Calculated properties

Cu$_{3}$OF$_{5}$ [#2]
functional: DFT-HSE06
computed energy gap: 1.24 eV